Calculated properties

HSE run on Pt₂MoSi₃ (space group Pmc2₁), In incorporated on the Si sublattice (InSi) (next to 1 Mo, 5 Pt and 2 Si), substituted fraction x = 1/12 finished: substitutional energy = 1.17 eV
HSE run on HfKO₃ (space group C2/m), neutral O-site vacancy (VO) (3-fold site), 40-atom cell, μi = μi(pure element) (remark: doubtful: it includes the strain energy of another functional's geometry) finished: energy of formation = 6.87 eV
GGA-PBEsol run on KPH (space group P1) finished: electron band mass = 0.48 m_e
SG4 run on InZnScY (space group F4̄3m), neutral antisite Y on the Zn sublattice (YZn), 32-atom cell, μi = μi(pure element) (remark: doubtful: it includes the strain energy of another functional's geometry) finished: energy of formation = 1.01 eV